Calculated properties

1. Sr2NiCuN [P4/mmm]: r2SCAN meta-GGA mean Bader charge on strontium atoms 1.32 e, mean Bader charge on nickel atoms -0.06 e, mean Bader charge on copper atoms -1.07 e, mean Bader charge on nitrogen atoms -1.50 e
2. NH4Fe(HPO3)2 [P63mc]: r2SCAN+U+rVV10 mean Bader charge on nitrogen atoms -1.15 e, mean Bader charge on hydrogen atoms 0.14 e, mean Bader charge on iron atoms 2.08 e, mean Bader charge on phosphorus atoms 3.67 e, mean Bader charge on oxygen atoms -1.52 e
3. pyrite-type SnN2: r2SCAN meta-GGA mean Bader charge on tin atoms 2.16 e, mean Bader charge on nitrogen atoms -1.08 e
4. tetragonal DyCo4B4 [P42/nmc]: r2SCAN meta-GGA mean Bader charge on dysprosium atoms 1.68 e, mean Bader charge on cobalt atoms 0.01 e, mean Bader charge on boron atoms -0.43 e
5. Sr2Ir4InGe3 [P-4m2]: r2SCAN meta-GGA mean Bader charge on strontium atoms 1.41 e, mean Bader charge on iridium atoms -1.06 e, mean Bader charge on indium atoms 0.62 e, mean Bader charge on germanium atoms 0.26 e
6. tetragonal HfZn2Al [P4/mmm]: r2SCAN meta-GGA mean Bader charge on hafnium atoms 1.14 e, mean Bader charge on zinc atoms -0.61 e, mean Bader charge on aluminum atoms 0.07 e
7. LiAg2ScF6 [P21/c]: r2SCAN meta-GGA mean Bader charge on lithium atoms 0.92 e, mean Bader charge on silver atoms 0.79 e, mean Bader charge on scandium atoms 2.23 e, mean Bader charge on fluorine atoms -0.79 e
8. orthorhombic InAlP2S8 [P222]: r2SCAN+rVV10 mean Bader charge on indium atoms 1.36 e, mean Bader charge on aluminum atoms 2.36 e, mean Bader charge on phosphorus atoms 1.45 e, mean Bader charge on sulfur atoms -0.83 e
9. NaAgZr2F11 [P-1]: r2SCAN meta-GGA mean Bader charge on sodium atoms 0.92 e, mean Bader charge on silver atoms 1.37 e, mean Bader charge on zirconium atoms 2.90 e, mean Bader charge on fluorine atoms -0.73 e
10. Ti4CAs2 [Pbam]: r2SCAN meta-GGA mean Bader charge on titanium atoms 1.39 e, mean Bader charge on carbon atoms -2.24 e, mean Bader charge on arsenic atoms -1.65 e
11. Sr2Ni3AgSb4 [P-4m2]: r2SCAN meta-GGA mean Bader charge on strontium atoms 1.40 e, mean Bader charge on nickel atoms -0.32 e, mean Bader charge on silver atoms -0.28 e, mean Bader charge on antimony atoms -0.39 e
12. rhombohedral BaBi2SnS6 [R3]: r2SCAN+rVV10 mean Bader charge on barium atoms 1.52 e, mean Bader charge on bismuth atoms 1.38 e, mean Bader charge on tin atoms 1.71 e, mean Bader charge on sulfur atoms -1.00 e
13. orthorhombic Cs2LiCaBr5 [Cmc21]: r2SCAN+rVV10 mean Bader charge on cesium atoms 0.84 e, mean Bader charge on lithium atoms 0.90 e, mean Bader charge on calcium atoms 1.57 e, mean Bader charge on bromine atoms -0.83 e
14. monoclinic KTlCd2Cl6 [C2/c]: r2SCAN+rVV10 mean Bader charge on potassium atoms 0.87 e, mean Bader charge on thallium atoms 0.73 e, mean Bader charge on cadmium atoms 1.21 e, mean Bader charge on chlorine atoms -0.67 e
15. orthorhombic Ti12AuGa3 [Pmmm]: r2SCAN meta-GGA mean Bader charge on titanium atoms 0.65 e, mean Bader charge on gold atoms -2.54 e, mean Bader charge on gallium atoms -1.77 e
16. rhombohedral Na2TlCrBr6 [R3]: r2SCAN+U+rVV10 mean Bader charge on sodium atoms 0.87 e, mean Bader charge on thallium atoms 0.69 e, mean Bader charge on chromium atoms 1.51 e, mean Bader charge on bromine atoms -0.66 e
17. Sr8Sb5Br [I-4]: r2SCAN+rVV10 mean Bader charge on strontium atoms 1.39 e, mean Bader charge on antimony atoms -2.03 e, mean Bader charge on bromine atoms -0.93 e
18. tetragonal SrSO4 [I41/a]: r2SCAN meta-GGA mean Bader charge on strontium atoms 1.73 e, mean Bader charge on sulfur atoms 4.10 e, mean Bader charge on oxygen atoms -1.46 e
19. monoclinic MgAgGa4 [P2/m]: r2SCAN meta-GGA mean Bader charge on magnesium atoms 1.53 e, mean Bader charge on silver atoms -0.22 e, mean Bader charge on gallium atoms -0.33 e
20. trigonal Ca3Ni2Cu2Sb4 [P-3m1]: r2SCAN meta-GGA mean Bader charge on calcium atoms 1.42 e, mean Bader charge on nickel atoms -0.21 e, mean Bader charge on copper atoms -0.34 e, mean Bader charge on antimony atoms -0.80 e
21. NbSe3 [P21/m]: r2SCAN+rVV10 mean Bader charge on niobium atoms 1.66 e, mean Bader charge on selenium atoms -0.55 e
22. LaYIr4 [F-43m]: r2SCAN meta-GGA mean Bader charge on lanthanum atoms 1.45 e, mean Bader charge on yttrium atoms 1.76 e, mean Bader charge on iridium atoms -0.80 e
23. rhombohedral KNiP3O9 [R3]: r2SCAN+U mean Bader charge on potassium atoms 0.91 e, mean Bader charge on nickel atoms 1.46 e, mean Bader charge on phosphorus atoms 3.86 e, mean Bader charge on oxygen atoms -1.55 e
24. hexagonal Sc6PtAs2 [P-62m]: r2SCAN meta-GGA mean Bader charge on scandium atoms 1.34 e, mean Bader charge on platinum atoms -3.56 e, mean Bader charge on arsenic atoms -2.24 e
25. tetragonal Sc2MnGa8 [P4/mmm]: r2SCAN meta-GGA mean Bader charge on scandium atoms 1.41 e, mean Bader charge on manganese atoms 0.18 e, mean Bader charge on gallium atoms -0.38 e
26. Ba2Pd6SiSb [R-3m]: r2SCAN meta-GGA mean Bader charge on barium atoms 1.35 e, mean Bader charge on palladium atoms -0.58 e, mean Bader charge on silicon atoms 0.77 e, mean Bader charge on antimony atoms 0.03 e
27. monoclinic Zn2Si2AsP3 [C2]: r2SCAN meta-GGA mean Bader charge on zinc atoms 0.65 e, mean Bader charge on silicon atoms 1.96 e, mean Bader charge on arsenic atoms -1.06 e, mean Bader charge on phosphorus atoms -1.39 e
28. monoclinic SrAsO3 [Cm]: r2SCAN meta-GGA mean Bader charge on strontium atoms 1.68 e, mean Bader charge on arsenic atoms 2.22 e, mean Bader charge on oxygen atoms -1.30 e
29. hexagonal Zr4Zn3 [P6/mmm]: r2SCAN meta-GGA mean Bader charge on zirconium atoms 0.64 e, mean Bader charge on zinc atoms -0.85 e
30. monoclinic CsZnCl3 [C2/m]: r2SCAN+rVV10 mean Bader charge on cesium atoms 0.88 e, mean Bader charge on zinc atoms 1.15 e, mean Bader charge on chlorine atoms -0.68 e
31. orthorhombic Pd6Cu2Al [Fmmm]: r2SCAN meta-GGA mean Bader charge on palladium atoms -0.41 e, mean Bader charge on copper atoms 0.23 e, mean Bader charge on aluminum atoms 2.01 e
32. CsPtSn2 [Cmcm]: r2SCAN meta-GGA mean Bader charge on cesium atoms 0.70 e, mean Bader charge on platinum atoms -1.21 e, mean Bader charge on tin atoms 0.26 e